First-principles data

We ran DFT (r2SCAN) on Na4Li2PSb (Amm2, orthorhombic) and found that its minimum optical phonon frequency ω_min at the Γ point (imaginary modes negative) is 74.14 cm-1.
When TaCoNi2 (Fmmm, orthorhombic) is calculated with PBEsol+DMFT, the largest screened d-shell local moment in the paramagnetic phase is 0.339 Bohr magnetons, the largest instantaneous d-shell magnetic moment is 1.440 Bohr magnetons and the mass enhancement m*/m is 1.487.
When ordered Sn0.375Si0.125Ge0.5 (Cm, monoclinic) (+1.5% uniaxial strain along [001]) is calculated with PET-OMat-S (machine-learned potential) (remark: without LO-TO splitting), the maximum zone-center phonon frequency (no LO-TO splitting) is 319 cm-1.
When NaGdSe2 (R-3m, rhombohedral) is calculated with DFT-PBEsol (remark: without LO-TO splitting), the maximum zone-center phonon frequency (no LO-TO splitting) is 182 cm-1.
When In2GaB6 (R-3m, rhombohedral) is calculated with DFT (r2SCAN) (remark: without LO-TO splitting), the maximum zone-center phonon frequency (no LO-TO splitting) is 767 cm-1.
We ran mBEEF on VTiCN (I4_1md, tetragonal) and found that its DOS within ~0.2 eV of EF is 0.481 states/eV per atom.
When La5TiIn2N2 (I4/mmm, tetragonal) is calculated with WC (remark: doubtful: the average over energy may be far from the value at the Fermi level itself, and can even change the other way), the DOS within ~0.2 eV of EF is 0.641 states/eV per atom.
We ran DFT (r2SCAN) on AuAlS2 (I4/mcm, tetragonal) and found that its calculated density is 6.135 g/cm3, its average nearest-neighbor distance ⟨dNN⟩ is 2.376 angstrom, its unit cell dimension a is 7.204 angstrom, its lattice parameter c is 6.009 angstrom and its ⟨dNN⟩ (Au site, 6-fold coordination) is 2.790 angstrom.
We ran DFT-PBEsol on MoPd4 (R-3m, rhombohedral) and found that its volume is 15 Å³ per atom.
We ran PET-OMat-S (machine-learned potential) on Cu3AsSe3S (R3m) and found that its aggregate shear-wave velocity VS is 1.846 km/s and its Debye temperature ΘD from the average sound velocity is 224.0 K.
When ordered In1.5Al0.5Se3 (R3, rhombohedral) (+0.75% biaxial strain in the (0001) plane) is calculated with DFT-PBEsol, the volume is 24 Å³ per atom.
When Cu3Au-type TiPt3 (+1% uniaxial strain along [111]) is calculated with LAK, the DOS within ~0.2 eV of EF is 0.344 states/eV per atom, the Fermi-surface average of vF is 2.764 10⁵ m/s, the energy difference ΔE with respect to the unstrained lattice is 1.533 meV/atom and the uniaxial tensile stress (negative in compression) is 3.120 GPa.
When Ti3B2 (P4/mbm, tetragonal) is calculated with DFT (r2SCAN), the ΔHf is -0.6 eV per atom.
When Mo2Si (I4/mcm, tetragonal) is calculated with optPBE-vdW, the minimum optical phonon frequency ω_min at the Γ point (imaginary modes negative) is 131.7 cm-1.
When AlBNP (Pmm2, orthorhombic) (-2% biaxial strain in the (010) plane) is calculated with CHGNet 0.3.0 (machine-learned potential) (remark: doubtful: it relaxed to a cell whose proportions differ from the given one's by over 8%), the volume is 11 Å³ per atom.
When Ca2PtNi3 (R-3m) is calculated with PET-OMat-S (machine-learned potential), the K0 is 102 GPa.